Computed values

crystal & space group & functional & energy of formation [eV per atom] \\
\hline
MnTiVS$_{4}$ & Cm & r²SCAN & -1.3 \\